Relaxed structures from a DFT study of these cases:
- TiI4 adsorbed on a full inhibitor layer of (dimethylamino)trimethylsilane (bound by SiMe3(NMe2) + H* → SiC3H9* + C2H7N; 2.8 per nm²) on amorphous SiO2 with 4.1 OH per nm²
- the reaction O-H* + TiI4 → O-TiI3* + HI at a full inhibitor layer of (dimethylamino)trimethylsilane (bound by SiMe3(NMe2) + H* → SiC3H9* + C2H7N; 2.8 per nm²) on amorphous SiO2 with 4.1 OH per nm²
- the reaction O-[C3H9Si]* + TiI4 → O-TiI3* + [C3H9Si]I at a full inhibitor layer of (dimethylamino)trimethylsilane (bound by SiMe3(NMe2) + H* → SiC3H9* + C2H7N; 2.8 per nm²) on amorphous SiO2 with 4.1 OH per nm²
- TiI4 adsorbed on a full inhibitor layer of (dimethylamino)trimethylsilane (bound by SiMe3(NMe2) + H* → SiC3H9* + C2H7N; 2.8 per nm²), less one molecule per cell, on amorphous SiO2 with 4.1 OH per nm²
- the reaction O-H* + TiI4 → O-TiI3* + HI at a full inhibitor layer of (dimethylamino)trimethylsilane (bound by SiMe3(NMe2) + H* → SiC3H9* + C2H7N; 2.8 per nm²), less one molecule per cell, on amorphous SiO2 with 4.1 OH per nm²
- the reaction O-[C3H9Si]* + TiI4 → O-TiI3* + [C3H9Si]I at a full inhibitor layer of (dimethylamino)trimethylsilane (bound by SiMe3(NMe2) + H* → SiC3H9* + C2H7N; 2.8 per nm²), less one molecule per cell, on amorphous SiO2 with 4.1 OH per nm²

They can include metastable forms and reference structures, such as a clean host or a free molecule. Learned potentials proposed many of the starting structures, and made any amorphous part.

A slab (C12H44I4O60Si33Ti), relaxed in r2SCAN+rVV10 with the first 34 atoms held:
154
Lattice="12.0481 0 0 -0.1842 12.0409 0 0 0 32.5" pbc="T T F"
H 6.495 8.504 6
H 1.397 2.37 6.221
H 5.891 4.253 6.189
H 11.44 11.547 6.236
O 0.269 11.591 6.618
O 0.771 2.226 6.933
O 8.161 3.645 7.092
H 10.633 4.226 7.212
Si 6.606 3.958 7.436
Si 6.571 8.685 7.449
Si 0.771 0.764 7.654
O 7.192 10.182 7.744
H 2.94 4.14 7.884
Si 9.444 3.98 8.027
O 5.941 2.668 8.148
O 7.549 7.546 8.092
O 5.076 8.57 8.086
O 2.237 0.405 8.21
O 6.488 5.182 8.481
O 9.145 0.083 8.704
O 11.695 0.874 8.784
O 9.067 5.368 8.81
O 3.884 10.753 8.875
O 9.703 2.679 8.951
Si 7.654 6.183 8.968
Si 7.948 10.878 9.001
Si 3.326 0.06 9.347
Si 10.2 1.178 9.301
Si 4.285 9.267 9.312
O 8.806 9.659 9.647
O 2.968 8.441 9.835
O 6.863 11.426 10.101
O 5.329 9.28 10.562
O 2.308 11.819 10.685
Si 3.015 4.318 9.329
O 3.029 5.906 9.516
O 4.479 1.159 9.666
Si 5.367 2.513 9.674
O 4.367 3.732 9.996
O 1.763 3.648 10.112
O 7.312 6.458 10.519
Si 2.833 7.046 10.615
O 6.531 2.631 10.829
O 10.328 1.068 10.899
Si 9.202 9.469 11.206
O 1.378 6.823 11.315
O 10.677 10.036 11.426
O 11.703 3.282 11.536
Si 1.268 3.363 11.625
O 4.097 7.078 11.646
O 9.032 7.956 11.716
Si 7.111 11.453 11.724
O 9.07 3.143 11.818
Si 10.484 2.305 11.927
Si 4.973 8.433 11.942
Si 7.616 2.41 12.02
Si 7.683 7.082 11.96
Si 1.946 0.349 12.079
O 7.941 0.841 12.065
O 1.938 1.976 12.141
O 8.191 10.339 12.101
O 0.238 11.939 12.227
O 6.416 7.962 12.508
O 1.677 4.611 12.614
Si 11.436 10.662 12.699
Si 1.136 6.15 12.784
O 5.923 11.245 12.802
O 3.998 9.342 12.864
O 8.038 5.943 13.027
H 3.779 3.369 13.081
O 0.418 9.474 13.083
O 2.64 11.689 13.235
O 10.769 1.795 13.42
O 11.712 6.089 13.471
H 4.235 1.738 13.63
O 7.219 2.776 13.553
H 9.439 3.829 13.618
O 1.892 7.229 13.757
O 10.425 11.228 13.847
C 4.196 2.789 13.905
Si 3.313 10.378 13.913
H 5.205 3.157 14.055
Si 1.119 8.598 14.244
Si 10.379 0.672 14.529
O 9.431 4.223 14.497
Si 8.615 5.628 14.515
Si 5.931 11.26 14.461
H 0.895 3.359 14.675
O 2.254 9.568 14.841
O 6.342 0.73 14.939
O 8.854 1.043 14.934
Si 7.467 1.865 14.904
H 5.702 7.306 14.871
O 4.418 10.935 14.914
Si 11.293 6.639 14.981
O 9.684 6.768 14.974
H 1.304 1.699 15.122
H 3.139 5.589 15.095
O -0.105 8.136 15.19
O 6.887 10.191 15.176
C 1.436 2.745 15.397
Si 3.228 3.182 15.425
H 4.304 8.256 15.423
O 7.386 5.581 15.559
H 7.102 4.671 15.724
C 5.273 7.85 15.71
O 11.29 0.771 15.833
C 3.61 4.935 15.834
H 4.684 5.108 15.772
O 7.19 2.817 16.197
O 11.913 5.78 16.193
H 0.958 2.897 16.364
Si 6.402 9.139 16.415
H 5.092 7.121 16.502
H 2.496 7.273 16.454
H 8.718 8.216 16.498
H 0.463 10.063 16.664
H 3.28 5.238 16.823
H 9.626 10.367 16.846
H 1.589 11.418 16.822
C 7.89 8.348 17.191
Si 11.477 0.05 17.325
C 0.701 10.948 17.251
I 4.114 1.792 17.354
C 1.998 7.425 17.409
H 4.469 10.356 17.417
H 7.606 7.353 17.545
H 1.75 8.483 17.488
C 9.743 11.121 17.628
H 8.852 11.752 17.617
Si 0.483 6.354 17.656
C 5.474 10.073 17.733
H 11.038 8.298 17.864
Ti 6.991 3.114 17.992
H 8.24 8.926 18.045
H 6.003 10.978 18.039
H 1.77 4.308 18.231
H 2.739 7.204 18.184
I 9.283 4.219 18.312
H 0.96 10.615 18.261
H 0.647 1.89 18.457
C 11.26 7.431 18.492
C 11.792 1.307 18.649
H 5.387 9.436 18.618
H 9.774 10.603 18.589
C 0.959 4.882 18.687
H 10.318 6.936 18.724
H 10.958 1.993 18.791
H 0.134 4.199 18.881
I 5.585 5.062 18.977
H 11.682 7.81 19.428
H 11.949 0.774 19.591
I 7.204 1.191 19.688
H 1.328 5.238 19.653

A slab (C9H35I3O60Si32Ti), relaxed in r2SCAN+rVV10 with the first 34 atoms held:
140
Lattice="12.0481 0 0 -0.1842 12.0409 0 0 0 32.5" pbc="T T F"
H 6.495 8.504 6
H 1.397 2.37 6.221
H 5.891 4.253 6.189
H 11.44 11.547 6.236
O 0.269 11.591 6.618
O 0.771 2.226 6.933
O 8.161 3.645 7.092
H 10.633 4.226 7.212
Si 6.606 3.958 7.436
Si 6.571 8.685 7.449
Si 0.771 0.764 7.654
O 7.192 10.182 7.744
H 2.94 4.14 7.884
Si 9.444 3.98 8.027
O 5.941 2.668 8.148
O 7.549 7.546 8.092
O 5.076 8.57 8.086
O 2.237 0.405 8.21
O 6.488 5.182 8.481
O 9.145 0.083 8.704
O 11.695 0.874 8.784
O 9.067 5.368 8.81
O 3.884 10.753 8.875
O 9.703 2.679 8.951
Si 7.654 6.183 8.968
Si 7.948 10.878 9.001
Si 3.326 0.06 9.347
Si 10.2 1.178 9.301
Si 4.285 9.267 9.312
O 8.806 9.659 9.647
O 2.968 8.441 9.835
O 6.863 11.426 10.101
O 5.329 9.28 10.562
O 2.308 11.819 10.685
Si 3.016 4.311 9.334
O 3.013 5.903 9.494
O 4.473 1.165 9.664
Si 5.362 2.517 9.659
O 4.383 3.747 9.99
O 1.801 3.621 10.155
O 7.344 6.443 10.54
Si 2.839 7.036 10.604
O 6.575 2.648 10.745
O 10.348 1.079 10.899
Si 9.198 9.484 11.214
O 1.403 6.802 11.332
O 10.685 10.035 11.424
O 11.767 3.254 11.583
O 4.117 7.06 11.617
Si 1.336 3.339 11.684
O 9.025 7.972 11.747
Si 7.111 11.489 11.71
O 9.101 3.167 11.821
Si 10.512 2.31 11.934
Si 4.975 8.418 11.933
O 7.963 0.875 12.019
Si 7.627 2.443 11.953
Si 7.681 7.092 11.983
Si 2.002 0.329 12.116
O 8.171 10.356 12.093
O 2.025 1.958 12.207
O 0.288 11.923 12.288
O 6.412 7.966 12.521
O 1.733 4.595 12.658
Si 11.435 10.66 12.708
O 5.873 11.35 12.741
Si 1.187 6.13 12.806
O 4.015 9.3 12.887
O 7.993 5.994 13.123
O 0.384 9.464 13.152
O 2.717 11.652 13.249
O 10.752 1.79 13.429
O 7.097 2.847 13.426
O 11.747 6.073 13.469
H 9.363 3.836 13.583
O 1.92 7.233 13.769
O 10.351 11.225 13.785
Si 3.363 10.338 13.95
Si 1.138 8.586 14.282
Si 5.914 11.417 14.391
Si 10.249 0.65 14.472
O 9.346 4.184 14.486
Si 8.655 5.636 14.552
O 8.703 1.05 14.762
Si 7.364 1.953 14.779
O 6.137 0.914 14.867
O 2.278 9.559 14.874
O 4.513 10.838 14.943
Si 11.374 6.585 14.997
O 9.757 6.725 15.022
O 7.124 10.552 14.979
H 1.671 1.674 15.128
O -0.052 8.079 15.249
I 4.347 4.971 15.346
O 11.027 0.663 15.848
H 0.868 3.116 15.766
O 7.533 5.633 15.77
H 6.179 7.921 15.772
C 1.338 2.17 16.046
H 9.474 8.867 16.009
O 7.289 2.931 16.066
O -0.061 5.651 16.149
H 7.537 6.435 16.312
Si 7.318 9.986 16.539
H 2.233 2.392 16.629
H 1.332 11.031 16.619
H 2.505 7.304 16.706
C 6.161 8.531 16.681
H 9.719 10.464 16.713
H 5.132 8.886 16.785
C 9.106 9.56 16.764
Si 0.16 1.045 16.94
Ti 6.244 4.101 16.898
H 1.36 8.438 17.446
C 1.813 7.451 17.54
H 6.369 7.897 17.546
C 0.818 11.509 17.455
H 7.637 0.169 17.626
H 5.789 11.619 17.615
Si 0.564 6.069 17.661
H 9.258 9.112 17.75
C 6.831 11.317 17.741
H 2.35 4.385 17.822
H 0.098 10.793 17.862
H 10.767 2.691 18.12
H 10.624 7.413 18.241
H 1.567 11.706 18.227
I 4.824 2.453 18.316
C 11.283 1.765 18.387
H 0.823 3.706 18.391
C 1.436 4.603 18.376
H 2.419 7.446 18.451
H 10.52 1.043 18.693
C 11.163 6.583 18.705
H 10.456 5.762 18.842
H 6.948 10.966 18.77
I 7.228 5.393 18.983
H 11.916 1.958 19.255
H 1.725 4.832 19.406
H 11.491 6.913 19.695

A slab (C9H36I4O60Si32Ti), relaxed in r2SCAN+rVV10 with the first 34 atoms held:
142
Lattice="12.0481 0 0 -0.1842 12.0409 0 0 0 30" pbc="T T F"
H 6.495 8.504 6
H 1.397 2.37 6.221
H 5.891 4.253 6.189
H 11.44 11.547 6.236
O 0.269 11.591 6.618
O 0.771 2.226 6.933
O 8.161 3.645 7.092
H 10.633 4.226 7.212
Si 6.606 3.958 7.436
Si 6.571 8.685 7.449
Si 0.771 0.764 7.654
O 7.192 10.182 7.744
H 2.94 4.14 7.884
Si 9.444 3.98 8.027
O 5.941 2.668 8.148
O 7.549 7.546 8.092
O 5.076 8.57 8.086
O 2.237 0.405 8.21
O 6.488 5.182 8.481
O 9.145 0.083 8.704
O 11.695 0.874 8.784
O 9.067 5.368 8.81
O 3.884 10.753 8.875
O 9.703 2.679 8.951
Si 7.654 6.183 8.968
Si 7.948 10.878 9.001
Si 3.326 0.06 9.346
Si 10.2 1.178 9.301
Si 4.285 9.267 9.312
O 8.806 9.659 9.647
O 2.968 8.441 9.835
O 6.863 11.426 10.101
O 5.329 9.28 10.562
O 2.308 11.819 10.685
Si 3.015 4.302 9.329
O 3.036 5.898 9.459
O 4.471 1.161 9.661
Si 5.358 2.515 9.658
O 4.377 3.742 9.991
O 1.8 3.616 10.156
O 7.289 6.452 10.516
Si 2.86 7.022 10.575
O 6.54 2.631 10.767
O 10.337 1.094 10.906
Si 9.218 9.47 11.206
O 1.417 6.785 11.274
O 10.705 10 11.469
O 11.738 3.273 11.556
O 4.14 7.04 11.587
O 9.045 3.179 11.745
Si 1.306 3.328 11.675
O 9.01 7.955 11.704
Si 7.12 11.466 11.718
Si 10.454 2.367 11.915
Si 7.668 7.078 11.945
Si 4.971 8.409 11.921
Si 7.605 2.455 11.97
Si 1.998 0.3 12.13
O 7.9 0.871 12.08
O 8.213 10.362 12.087
O 1.973 1.935 12.212
O 0.311 11.838 12.359
O 6.411 7.969 12.53
O 1.703 4.587 12.652
Si 1.179 6.136 12.748
Si 11.39 10.631 12.791
O 5.924 11.193 12.781
O 3.985 9.257 12.878
O 7.972 5.951 13.053
O 11.715 6.154 13.331
O 2.747 11.632 13.255
O 10.697 1.865 13.421
O 0.211 9.396 13.37
O 7.096 2.866 13.453
O 1.941 7.218 13.71
O 10.285 11.287 13.798
Si 3.352 10.294 13.955
Si 1.132 8.497 14.356
Si 5.942 11.303 14.425
Si 10.233 0.723 14.471
H 4.345 3.435 14.586
Si 8.331 6.161 14.63
O 9.688 7.047 14.721
O 6.12 0.83 14.798
Si 7.291 1.933 14.783
H 5.175 4.983 14.796
O 8.702 1.139 14.851
Si 11.224 6.572 14.852
H 6.635 7.579 14.851
O 2.264 9.52 14.883
O 4.526 10.734 14.956
H 0.69 3.207 15.108
O 7.129 10.505 15.149
C 4.614 4.204 15.317
O 8.708 4.798 15.404
O 7.091 6.905 15.367
O 0.098 7.809 15.396
H 1.944 2.008 15.473
H 8.031 4.165 15.724
H 3.682 4.648 15.678
O 11.12 0.739 15.796
C 1.176 2.652 15.913
O 11.404 5.343 15.882
H 10.599 4.815 15.984
O 7.045 2.889 16.069
H 9.984 10.2 16.298
H 9.298 8.582 16.437
H 1.672 3.387 16.552
Si 5.591 3.481 16.725
C 9.258 9.592 16.842
Si 7.556 10.313 16.767
H 4.472 1.264 16.85
Si 11.991 1.646 16.877
H 6.223 8.24 17.146
H 9.997 3.096 17.153
H 8.54 0.572 17.338
H 1.309 11.847 17.429
C 4.644 2.1 17.532
H 6.599 5.604 17.508
H 5.288 9.698 17.518
H 6.791 0.438 17.556
C 6.277 9.236 17.584
I 2.876 7.241 17.656
C 7.554 11.949 17.661
H 3.666 2.484 17.835
C 10.767 2.694 17.818
H 9.578 9.553 17.887
C 0.795 0.43 17.994
C 6.129 4.738 17.978
H 11.248 3.534 18.323
H 5.139 1.724 18.43
H -0.115 11.81 18.475
H 10.251 2.097 18.575
H 5.27 5.096 18.55
H 6.516 9.119 18.645
H 6.839 4.296 18.682
H 7.696 11.748 18.727
H 1.362 0.933 18.781
I 11.069 6.824 19.155
Ti 1.487 6.51 19.647
I 1.969 4.048 20.123
I 2.135 7.901 21.677

A slab (C9H36I4O60Si32Ti), relaxed in r2SCAN+rVV10 with the first 34 atoms held:
142
Lattice="12.0481 0 0 -0.1842 12.0409 0 0 0 30" pbc="T T F"
H 6.495 8.504 6
H 1.397 2.37 6.221
H 5.891 4.253 6.189
H 11.44 11.547 6.236
O 0.269 11.591 6.618
O 0.771 2.226 6.933
O 8.161 3.645 7.092
H 10.633 4.226 7.212
Si 6.606 3.958 7.436
Si 6.571 8.685 7.449
Si 0.771 0.764 7.654
O 7.192 10.182 7.744
H 2.94 4.14 7.884
Si 9.444 3.98 8.027
O 5.941 2.668 8.148
O 7.549 7.546 8.092
O 5.076 8.57 8.086
O 2.237 0.405 8.21
O 6.488 5.182 8.481
O 9.145 0.083 8.704
O 11.695 0.874 8.784
O 9.067 5.368 8.81
O 3.884 10.753 8.875
O 9.703 2.679 8.951
Si 7.654 6.183 8.968
Si 7.948 10.878 9.001
Si 3.326 0.06 9.346
Si 10.2 1.178 9.301
Si 4.285 9.267 9.312
O 8.806 9.659 9.647
O 2.968 8.441 9.835
O 6.863 11.426 10.101
O 5.329 9.28 10.562
O 2.308 11.819 10.685
Si 3.017 4.302 9.326
O 3.057 5.899 9.441
O 4.472 1.159 9.66
Si 5.356 2.513 9.656
O 4.374 3.737 9.992
O 1.797 3.624 10.15
O 7.287 6.453 10.515
Si 2.869 7.016 10.56
O 6.54 2.634 10.76
O 10.331 1.096 10.907
O 1.419 6.77 11.238
Si 9.21 9.477 11.213
O 11.733 3.271 11.542
O 10.689 10.011 11.507
O 4.142 7.035 11.581
O 9.036 3.185 11.743
Si 1.299 3.325 11.666
O 9.004 7.959 11.705
Si 7.111 11.472 11.721
Si 10.446 2.374 11.912
Si 7.666 7.077 11.943
Si 4.97 8.406 11.919
Si 7.597 2.46 11.967
Si 1.991 0.292 12.13
O 7.895 0.877 12.076
O 8.2 10.365 12.092
O 1.966 1.928 12.198
O 0.305 11.832 12.368
O 6.408 7.965 12.531
O 1.696 4.584 12.642
Si 1.171 6.135 12.713
Si 11.373 10.643 12.831
O 5.913 11.209 12.784
O 3.984 9.253 12.875
O 7.972 5.947 13.046
O 11.699 6.173 13.269
O 2.731 11.615 13.258
O 10.686 1.886 13.422
O 7.066 2.873 13.442
O 0.173 9.401 13.43
O 1.932 7.217 13.674
O 10.295 11.327 13.848
Si 3.344 10.278 13.958
Si 1.122 8.472 14.362
Si 5.923 11.317 14.43
Si 10.209 0.773 14.495
H 4.27 3.472 14.611
Si 8.33 6.157 14.623
H 5.206 4.968 14.725
O 9.694 7.031 14.716
O 6.082 0.845 14.805
O 8.663 1.155 14.832
Si 7.253 1.949 14.779
Si 11.225 6.527 14.808
H 6.633 7.575 14.832
H 1.874 1.823 14.917
O 2.265 9.488 14.884
O 4.513 10.732 14.957
H 0.825 3.224 15.213
O 7.116 10.527 15.152
C 4.607 4.255 15.296
O 8.698 4.789 15.393
O 7.097 6.912 15.354
O 0.117 7.731 15.399
H 3.717 4.782 15.649
C 1.383 2.417 15.692
H 8.022 4.157 15.722
O 11.384 5.223 15.748
H 10.548 4.736 15.829
O 11.029 0.881 15.855
O 7.012 2.913 16.061
H 2.169 2.88 16.292
H 9.378 8.7 16.292
H 9.996 10.351 16.332
H 1.405 11.327 16.524
Si 5.581 3.551 16.716
Si 0.277 1.376 16.762
C 9.292 9.659 16.8
Si 7.566 10.329 16.764
H 4.366 1.389 16.93
H 6.298 8.215 17.153
H 8.515 0.597 17.355
H 6.669 5.66 17.434
C 0.962 11.885 17.353
H 5.323 9.641 17.541
H 6.764 0.438 17.551
C 4.647 2.206 17.598
C 6.328 9.212 17.592
C 7.534 11.962 17.666
H 9.606 9.523 17.839
H 11.169 3.274 17.852
C 6.14 4.841 17.926
H 0.266 11.215 17.865
H 3.73 2.626 18.023
H 1.951 0.088 18.052
C 11.649 2.353 18.193
I 1.875 5.863 18.153
H 5.227 1.796 18.427
H 5.28 5.272 18.446
H 6.587 9.101 18.649
H 6.798 4.403 18.68
H 7.665 11.759 18.733
H 10.913 1.774 18.757
I 9.81 6.242 18.829
H 0.4 2.639 18.883
Ti 0.085 6.577 19.809
I 0.378 9.044 20.362
I 0.31 5.165 21.916

A slab (C9H36I4O60Si32Ti), relaxed in r2SCAN+rVV10 with the first 34 atoms held:
142
Lattice="12.0481 0 0 -0.1842 12.0409 0 0 0 30" pbc="T T F"
H 6.495 8.504 6
H 1.397 2.37 6.221
H 5.891 4.253 6.189
H 11.44 11.547 6.236
O 0.269 11.591 6.618
O 0.771 2.226 6.933
O 8.161 3.645 7.092
H 10.633 4.226 7.212
Si 6.606 3.958 7.436
Si 6.571 8.685 7.449
Si 0.771 0.764 7.654
O 7.192 10.182 7.744
H 2.94 4.14 7.884
Si 9.444 3.98 8.027
O 5.941 2.668 8.148
O 7.549 7.546 8.092
O 5.076 8.57 8.086
O 2.237 0.405 8.21
O 6.488 5.182 8.481
O 9.145 0.083 8.704
O 11.695 0.874 8.784
O 9.067 5.368 8.81
O 3.884 10.753 8.875
O 9.703 2.679 8.951
Si 7.654 6.183 8.968
Si 7.948 10.878 9.001
Si 3.326 0.06 9.346
Si 10.2 1.178 9.301
Si 4.285 9.267 9.312
O 8.806 9.659 9.647
O 2.968 8.441 9.835
O 6.863 11.426 10.101
O 5.329 9.28 10.562
O 2.308 11.819 10.685
Si 3.015 4.304 9.329
O 3.039 5.9 9.457
O 4.472 1.161 9.662
Si 5.358 2.515 9.659
O 4.376 3.74 9.992
O 1.798 3.621 10.156
O 7.289 6.453 10.516
Si 2.861 7.021 10.574
O 6.541 2.635 10.768
O 10.336 1.095 10.907
Si 9.219 9.471 11.206
O 1.418 6.782 11.272
O 10.706 10.003 11.468
O 11.737 3.273 11.554
O 4.142 7.039 11.586
O 9.045 3.181 11.746
Si 1.305 3.33 11.675
O 9.011 7.955 11.705
Si 7.12 11.467 11.719
Si 10.454 2.368 11.917
Si 7.669 7.077 11.946
Si 4.971 8.41 11.922
Si 7.605 2.457 11.971
Si 1.999 0.302 12.131
O 7.898 0.873 12.078
O 8.215 10.364 12.087
O 1.975 1.937 12.21
O 0.312 11.841 12.357
O 6.412 7.968 12.532
O 1.701 4.587 12.654
Si 1.178 6.137 12.748
Si 11.392 10.633 12.791
O 5.925 11.191 12.783
O 3.983 9.259 12.877
O 7.972 5.948 13.052
O 11.713 6.157 13.328
O 2.748 11.634 13.257
O 10.701 1.866 13.422
O 0.215 9.396 13.365
O 7.094 2.866 13.455
O 1.941 7.218 13.71
O 10.292 11.288 13.802
Si 3.353 10.295 13.956
Si 1.132 8.497 14.355
Si 5.943 11.302 14.428
Si 10.236 0.725 14.474
H 4.328 3.397 14.635
Si 8.328 6.159 14.63
O 9.684 7.048 14.715
O 6.118 0.83 14.799
O 8.701 1.132 14.843
Si 7.292 1.93 14.784
H 5.153 4.952 14.826
Si 11.221 6.574 14.849
H 6.615 7.556 14.836
O 2.262 9.523 14.882
O 4.527 10.732 14.956
H 0.74 3.252 15.213
O 7.132 10.505 15.151
C 4.605 4.17 15.358
O 8.71 4.797 15.405
O 7.085 6.9 15.363
O 0.094 7.812 15.393
H 1.936 1.97 15.482
H 8.036 4.163 15.727
H 3.678 4.61 15.733
O 11.115 0.748 15.802
O 11.4 5.344 15.878
C 1.206 2.621 15.972
H 10.592 4.818 15.976
O 7.056 2.882 16.074
H 9.986 10.173 16.295
H 9.29 8.56 16.439
H 1.749 3.286 16.649
Si 5.609 3.461 16.754
C 9.257 9.57 16.842
Si 7.563 10.309 16.768
H 4.504 1.24 16.893
Si 11.994 1.621 16.904
H 10.033 3.116 17.202
H 6.215 8.25 17.151
H 8.599 0.546 17.335
H 1.262 11.773 17.431
H 6.847 0.464 17.541
H 6.603 5.598 17.518
H 5.287 9.713 17.52
C 4.691 2.069 17.578
I 2.924 7.177 17.578
C 6.274 9.247 17.589
C 7.592 11.948 17.656
H 3.72 2.444 17.916
C 10.79 2.679 17.86
H 9.58 9.533 17.886
C 0.772 0.372 18.006
C 6.162 4.722 17.997
H 11.292 3.496 18.382
H 5.216 1.688 18.456
H -0.152 11.769 18.49
H 10.256 2.081 18.603
H 5.317 5.062 18.6
H 6.901 4.286 18.674
H 6.509 9.128 18.651
H 7.72 11.75 18.725
H 1.36 0.855 18.79
I 11.161 6.873 19.19
Ti 1.585 6.525 19.628
I 2.034 4.066 20.16
I 2.328 7.965 21.591

A slab (C9H36O60Si32), relaxed in r2SCAN+rVV10 with the first 34 atoms held:
137
Lattice="12.0481 0 0 -0.1842 12.0409 0 0 0 27.5" pbc="T T F"
H 6.495 8.504 6
H 1.397 2.37 6.221
H 5.891 4.253 6.189
H 11.44 11.547 6.235
O 0.269 11.591 6.618
O 0.771 2.226 6.933
O 8.161 3.645 7.092
H 10.633 4.226 7.212
Si 6.606 3.958 7.436
Si 6.571 8.685 7.449
Si 0.771 0.764 7.654
O 7.192 10.182 7.743
H 2.94 4.14 7.884
Si 9.444 3.98 8.027
O 5.941 2.668 8.148
O 7.549 7.546 8.092
O 5.076 8.57 8.086
O 2.237 0.405 8.21
O 6.488 5.182 8.481
O 9.145 0.083 8.704
O 11.695 0.874 8.784
O 9.067 5.368 8.81
O 3.884 10.753 8.875
O 9.703 2.679 8.951
Si 7.654 6.183 8.968
Si 7.948 10.878 9
Si 3.326 0.06 9.347
Si 10.2 1.178 9.301
Si 4.285 9.267 9.312
O 8.806 9.659 9.647
O 2.968 8.441 9.835
O 6.863 11.426 10.101
O 5.329 9.28 10.562
O 2.308 11.819 10.685
Si 3.013 4.303 9.33
O 3.03 5.898 9.464
O 4.471 1.162 9.661
Si 5.357 2.515 9.658
O 4.376 3.742 9.99
O 1.798 3.612 10.153
O 7.289 6.451 10.516
Si 2.856 7.023 10.578
O 6.542 2.634 10.765
O 10.34 1.096 10.906
Si 9.22 9.473 11.206
O 1.414 6.785 11.281
O 10.706 9.999 11.476
O 11.741 3.275 11.564
O 4.138 7.042 11.589
O 9.048 3.182 11.739
Si 1.31 3.328 11.675
O 9.01 7.957 11.7
Si 7.122 11.47 11.718
Si 10.456 2.368 11.916
Si 7.671 7.079 11.942
Si 4.972 8.41 11.922
Si 7.608 2.459 11.966
Si 1.997 0.299 12.131
O 7.904 0.875 12.075
O 8.215 10.366 12.086
O 1.974 1.933 12.21
O 0.311 11.836 12.364
O 6.413 7.967 12.529
O 1.718 4.586 12.647
Si 1.189 6.133 12.758
Si 11.391 10.629 12.8
O 5.927 11.202 12.782
O 3.992 9.262 12.881
O 7.984 5.955 13.05
O 2.748 11.632 13.255
O 10.691 1.862 13.421
O 7.1 2.87 13.449
O 11.735 6.131 13.368
O 0.212 9.393 13.381
O 1.953 7.223 13.71
O 10.285 11.287 13.805
Si 3.357 10.297 13.957
Si 1.143 8.498 14.362
Si 5.942 11.314 14.427
Si 10.229 0.724 14.475
H 4.293 3.491 14.576
Si 8.348 6.178 14.623
H 5.238 4.98 14.701
O 9.707 7.061 14.712
O 6.118 0.841 14.799
Si 7.29 1.942 14.783
H 6.642 7.586 14.82
O 8.699 1.143 14.855
Si 11.239 6.577 14.88
O 2.273 9.523 14.887
H 0.631 3.234 15.018
O 4.526 10.748 14.956
O 7.126 10.513 15.152
H 1.897 2.028 15.306
C 4.637 4.265 15.267
O 8.719 4.816 15.403
O 7.111 6.933 15.351
O 0.125 7.808 15.414
H 3.751 4.793 15.631
H 8.041 4.181 15.713
O 11.114 0.748 15.801
C 1.16 2.675 15.791
O 11.388 5.375 15.944
H 10.581 4.845 16.022
O 7.041 2.91 16.061
H 1.699 3.406 16.398
H 9.272 8.597 16.399
H 9.957 10.22 16.39
Si 5.594 3.541 16.688
H 4.41 1.362 16.835
Si -0.016 1.673 16.826
Si 7.519 10.303 16.777
C 9.218 9.576 16.871
H 6.189 8.226 17.136
H 10.048 3.115 17.192
H 1.401 11.902 17.335
H 8.5 0.561 17.352
H 6.677 5.635 17.45
C 4.621 2.189 17.516
H 5.228 9.677 17.458
H 6.749 0.432 17.552
C 6.218 9.228 17.564
C 7.509 11.941 17.67
H 3.661 2.596 17.847
C 10.852 2.722 17.821
C 0.905 0.486 17.92
C 6.13 4.818 17.922
H 9.509 9.464 17.919
H 11.351 3.569 18.293
H 5.131 1.794 18.396
H 5.259 5.252 18.42
H 0.03 11.865 18.448
H 10.376 2.126 18.604
H 6.424 9.127 18.633
H 1.5 1.014 18.669
H 6.765 4.372 18.691
H 7.64 11.747 18.74
